First-principles data

* h-BN-like bulk Al₀.₆₇Sc₀.₃₃N (layers kept flat) with 12.5% of the cations replaced by Ca and 4.17% of the N atoms removed for charge compensation, no applied stress, one SQS realization with cell contents Al₂₆Sc₁₆Ca₆N₄₆: r2SCAN+rVV10 mean Bader charge of Al 2.49 e, mean Bader charge of Sc 1.88 e, mean Bader charge of Ca 1.41 e, mean Bader charge of N -2.24 e
* interstitial O in amorphous InGaZnO4 of low density (4.75 g/cm³), at a site where it rests at charge 0 as a peroxide ion, with O bonded to In at 2.17 Å, In at 2.25 Å, and O bonded to Zn at 2.09 Å, In at 2.16 Å: HSE06 (remark: a learned potential made the glass; not checked against measurements, and a related check on crystals missed; one site in one model; includes a lasting rearrangement of the glass) transition level above valence band (0/-2) 1.77 eV
* (101̄4) MgCl₂, ligand transfer Cl* + HCOOH → HCOO* + HCl, which hands HCOO to a top Mg atom (originally bonded to 5 Cl), surface unit cell of 1.56 nm²: r2SCAN+rVV10 zero-point correction to the activation barrier (from the adsorbed state) -0.12 eV, zero-point correction to the transition-state energy (relative to the separated reactants) -0.06 eV, zero-point correction to the adsorption energy before reaction 0.06 eV, zero-point correction to the reaction energy (from the separated reactants to the separated products) -0.10 eV
* the reaction cyclo[CH2CH2CH2CH2CH2CH2]* → cyclo[CH2CH2CH2CH2CH2CH]* + H* on N/Ti-terminated TiN(100): rev-vdW-DF2 C-H distance in the transition state (breaking bond) 1.71 Å, magnitude of the transition state's imaginary frequency (rigid slab) 246 cm-1, net Bader charge on the adsorbate in the transition state -0.16 e, zero-point correction to the forward barrier -0.15 eV
* Mn5Si3-type pentatitanium trisilicide: PBEsol + Boltzmann transport (remark: the same calculation in r2SCAN missed its lab check) phonon-limited resistivity at 295 K (along a) 58.6 μΩ cm, phonon-limited resistivity at 295 K (along c) 28.8 μΩ cm, phonon-limited resistivity at 295 K (averaged over directions) 43.6 μΩ cm
* fluorinated bixbyite In₂O₃(111) at a bridging F coverage of 3.4 nm⁻², surface In atom (bonded to 4 O and 2 F; 1.2 Å below the surface's top heavy atom; one of 3 alike): PBEsol ΔSCF on r2SCAN+rVV10 geometries (remark: its lab check passed, but had no case like this; its calibration, in a metal, may not carry over) core-level In 3d5/2 binding energy (from the vacuum level, calibrated to one measured line) 450.23 eV
* amorphous SiO₂ with a surface OH density of 4.1 nm⁻², etch step (*O)2SiF2 + HCl(g) + NH3(g) → (*O)SiClF2 + *OH + NH3(g) (HCl breaking the Si-O back bond, with NH3 as the proton's relay; once the site has reacted with 1 HF), cleavage of the 1.61 Å bond of the Si initially coordinated by F at 1.57 and 1.58 Å and O at 1.60 and 1.61 Å, cell area 1.45 nm²: r2SCAN+rVV10 (remark: one patch of a glass that a learned potential made; one site of one small amorphous model; the saddle covers only a later part of the step; the surface is metastable, as it has a lower form) change in the cell's outward dipole (at the transition state, from the surface before the step) -0.09 e Å
* free pair of neutral krypton and technetium atoms, most stable electronic state found, E = 0 for the dissociated atoms: scalar-relativistic MP2 (remark: not checked against measurements) interaction energy (1.6 Å apart) 15.94 eV, interaction energy (1.8 Å apart) 7.345 eV, interaction energy (2.2 Å apart) 1.851 eV, interaction energy (2.4 Å apart) 1.028 eV, interaction energy (2.6 Å apart) 0.641 eV, interaction energy (2.8 Å apart) 0.409 eV
* ZrO₂ in the antipolar Pbca structure with a cation-site Ti doping level of 6.25%, polar-phase (001) in-plane lattice, ε_∥ = -3%, this phase in its lowest-energy epitaxial orientation, single quasirandom Zr₃₀Ti₂O₆₄ supercell: r2SCAN+rVV10 (remark: not checked against measurements) shortest edge of the pseudocubic cell 4.889 Å, middle edge of the pseudocubic cell 5.106 Å, longest edge of the pseudocubic cell 5.281 Å
* aluminum nitride (AlN) (P6₃mc), ordered alloy with Fe substituting for 1 of 8 Al atoms, wurtzite-type, uncharged Al₇FeN₈ cell in space group P3m1, [0001] tensile loading with all other stresses relaxed to zero: r2SCAN strain energy (at 1% tensile strain) 1.0 meV/atom, strain energy (at 2.5% tensile strain) 6.7 meV/atom, strain energy (at 5% tensile strain) 27.2 meV/atom, strain energy (at 7.5% tensile strain) 61.2 meV/atom, strain energy (at 10% tensile strain) 107.4 meV/atom, strain energy (at 12.5% tensile strain) 163.7 meV/atom
* aqueous oxidation of the Si-Si bond of SiH-Si at a corner of a ten-atom cage cut from silicon and capped with H, as on a (111) face (a cluster model of silicon) by HO2⁻, with 3 extra water molecules treated explicitly, 1 mol L⁻¹ etchant, oxidation via a multistep mechanism: ωB97M-V/SMD//B3LYP-D4 (remark: this method missed its lab check) Gibbs energy barrier at 25 °C (largest rise from the reactants or any minimum reached first) 45.3 kJ/mol, log10 of the Eyring rate per bond in s⁻¹ (25 °C, 1 mol/L of etchant) 4.9, log10 of the second-order Eyring rate constant per bond in L mol⁻¹ s⁻¹ (25 °C, dilute limit) 4.9
* a Si dangling bond (backed by three Si) near the interface of SiO2 on Si(001), 0.7 Å into the Si from interface 2, total charge +1, reaction: Si-H + H on an anion → bare Si + H2: HSE06 + transition-state theory with a kT/h prefactor (remark: one path at one site in one model; an end point may not be fully relaxed; this method missed its lab check) log10 of the zero-point-corrected reverse rate per second (at 125 °C) 8.6, log10 of the zero-point-corrected reverse rate per second (at 400 °C) 10.6
* free-standing α-Al₂O₃ in the corundum structure (R3̄c, (101̄0) slab, thickness = 9 cation layers), indexing cell: 4.8 × 4.8 × 13.0 Å, adsorbates: none: one-shot HSE06 on r2SCAN+rVV10 orbitals and geometries (remark: not checked against measurements; the k-mesh can miss a band edge) electron affinity (from the bulk band edge, mean of both faces) 0.56 eV
* amorphous HfO₂ with 6.7 OH/nm², reaction [C6H5N]H* + Hf(NMe2)4 → [C6H5N]Hf(NMe2)3* + HNMe2 (Hf(NMe2)4 = tetrakis(dimethylamido)hafnium) at a full inhibitor layer of aniline (bound by aniline + OH* → C6H6N* + H2O; 4.2 per nm²), A = 1.19 nm², P = 10 Pa: transition-state theory on r2SCAN+rVV10 (remark: not checked against measurements; a higher saddle may lie on the way; an unconfirmed saddle; one patch of a glass that a learned potential made; with estimated vibrations) Arrhenius activation energy of the reaction from the adsorbed state (250 °C) 1.67 eV, log10 of the prefactor of the reaction from the adsorbed state in s⁻¹ (250 °C) 9.0, log10 of the rate constant of the reaction from the adsorbed state in s⁻¹ (250 °C) -7.1, log10 of the reaction probability per collision (250 °C) -20.4
* H-transfer step from adsorbed CH₂CCHCH to the Rh(111) surface, CH₂CCHCH* → CH₂CCHC* + H*: r2SCAN+rVV10//rev-vdW-DF2 (remark: not checked against measurements; the slab's lower magnetic state isn't used) reaction energy (each species adsorbed separately) -0.08 eV
* In-Ga-Zn oxide (amorphous, 3:1:2 metal atomic ratio), Zn atom (bonded to 4 O at 1.86 to 2.05 Å), melt-quench model no. 3, without defects: r2SCAN (remark: such values missed their lab check; a learned potential made the glass) quadrupole coupling C_Q of ⁶⁷Zn -26.3 MHz, field-gradient asymmetry η 0.83